Simulation summary

PtO2 (space group Pa-3, No. 205) by DFT (r2SCAN) → total magnetic moment per atom 0.00 μB/atom
K2Hg3Ge2S8 (space group C2, No. 5) by DFT-PBE → calculated Eg (direct) 2.03 eV
Ba6Sr4O (space group P-4) by DFT (r2SCAN) → average volume per atom 57.5 Å^3/atom
FeZrOF5 (space group Cmc2_1, No. 36) by DFT-PBE → formation energy from the elements -2.92 eV atom⁻¹
La3MnSi6 (space group Cmcm, No. 63) by DFT (r2SCAN) → average volume per atom 20.9 Å^3/atom
Na2HgCl4 (space group Cmmm, No. 65) by r2SCAN+rVV10 → crystallographic density Dx 3.78 g/cm3, formation energy ΔEcp relative to the most competing phases 12 meV/atom, atomization energy per atom 2.76 eV atom⁻¹
KFeMo2O8 (space group P-3m1, No. 164) by r2SCAN+U → total magnetic moment per atom 0.00 μB/atom
RaMgCl4 (space group I4_1/a, No. 88) by r2SCAN+rVV10 → formation energy from the elements -2.56 eV atom⁻¹
ordered ZrBr0.5Cl1.5 (space group P-6m2, No. 187) by HSEsol → calculated bandgap energy 1.04 eV
half-Heusler LiMgP (space group F-43m, No. 216) by PBEsol, Reuss's bound at 300 K → PBEsol-calculated K_Reuss at 300 K 52.4 GPa
NiSc7Br12 (space group R-3, No. 148) by r2SCAN+rVV10 (remark: the magnetic order is undecided) → largest local moment 0.50 μ_B, magnetic polarization J 0.02 T, energetic preference for ferromagnetism over the lowest-lying alternative ordering 1 meV per magnetic atom
hP12-WB2 (space group P6_3/mmc, No. 194) by DFT (r2SCAN) → crystallographic density Dx 12.45 g/cm3, atomization energy per atom 7.12 eV atom⁻¹, Fermi-level density of states 0.25 per eV per atom; vs experiment: WB2 (hexagonal): density 12.75 g/cm³
AgBe2InTe4 (space group I-4) by hybrid DFT (HSE06) → calculated bandgap energy 1.64 eV
Be2Al2O5 (space group C2/c) by DFT-PBE → crystallographic density Dx 3.42 g/cm3, atomization energy per atom 6.11 eV atom⁻¹
C15 ScIr2 (space group Fd-3m, No. 227), compare: structure by DFT (LDA) → calculated Kohn–Sham gap in the local-density approximation (LDA) 0.00 eV; vs experiment: band gap 0 eV (C15, a metal, no gap)
CsCl-type TlI by AFQMC on cohesion (with the RPA's size correction) → auxiliary-field QMC cohesive energy E_coh 2.63 eV atom⁻¹, correlation share of E_coh 49 %; vs experiment: cohesive energy 98.9 kcal/mol (CsCl type)
AgFeOBr2 (space group P2_1/c, No. 14) by r2SCAN+U+rVV10 → total magnetic moment per atom 0.00 μB/atom
MgGa2S4 (space group P-3m1, No. 164) by hybrid DFT (HSE06) → calculated Eg (direct) 2.30 eV
Ag2BiSbSe4 (space group Imma, No. 74) by r2SCAN+rVV10 → crystallographic density Dx 7.47 g/cm3, formation energy ΔEcp relative to the most competing phases 9 meV/atom, atomization energy per atom 3.08 eV atom⁻¹
VSbO3 (space group R-3, No. 148) by r2SCAN+rVV10 → rigidity modulus 29 GPa, Young's modulus of elasticity 70 GPa
Cs2Pt2B (space group I4/mmm, No. 139) by DFT (r2SCAN) → minimum plasma frequency over all directions 1.76 eV, maximum directional plasma frequency ωp,max 3.73 eV, root-mean-square Fermi speed ⟨v_F²⟩^(1/2) 4.73 10⁵ m/s, electron mean free path–resistivity product λρ_0 35.6 10⁻¹⁶ Ω m², ρ0λ along the optimal transport axis 18.6 10⁻¹⁶ Ω m², ρ0λ along the worst transport axis 65.5 10⁻¹⁶ Ω m²
Cu3PdO4 (space group P2/m, No. 10) by DFT (r2SCAN) → largest local moment 0.62 μ_B, magnetic polarization J 0.13 T, absolute DOS spin polarization at EF 75 %, energetic preference for ferromagnetism over the lowest-lying alternative ordering -34 meV per magnetic atom
MnFeSb (space group P6_3mc, No. 186) by DFT (r2SCAN) → total magnetic moment per atom 0.00 μB/atom
Zr6FeZn2 (space group P-62m, No. 189) by DFT-PBEsol → total magnetic moment per atom 0.00 μB/atom
LuGaO3 (space group R3c, No. 161) by hybrid DFT (HSE06) → formation energy from the elements -2.75 eV atom⁻¹
perovskite YRuO3 by DFT (r2SCAN) → average volume per atom 11.4 Å^3/atom
ZrMnRh2 (space group Fm-3m) by DFT (r2SCAN) → average volume per atom 15.9 Å^3/atom
LiNi2RhO6 (space group C2/m, No. 12), element: Li by DFT (r2SCAN) → average binding energy of the Li atoms 4.31 eV atom⁻¹, average open-circuit voltage (OCV) for full lithium removal 4.31 V, volume expansion on Li insertion, relative to the empty host 7.2 %, ΔE vs. competing phases (all Li extracted) 114 meV/atom, average voltage for complete lithium deintercalation 4.31 V
BaLa2S4 (space group Cc) by hybrid DFT (HSE06) → calculated Eg (direct) 2.98 eV
FeSeS (space group P2_13, No. 198) by DFT (r2SCAN) → crystallographic density Dx 6.35 g/cm3, atomization energy per atom 3.75 eV atom⁻¹
CsHSe (space group P4/nmm, No. 129), start: HSE06 by G₀W₀@HSE06 → lowest direct QP gap from one-shot GW starting from HSE06 5.17 eV, smallest vertical gap relative to the band gap Eg, both from HSE06-based G₀W₀ 0.20 eV
MnAlO(PO4) (space group C2/m) by DFT (r2SCAN) → average volume per atom 12.0 Å^3/atom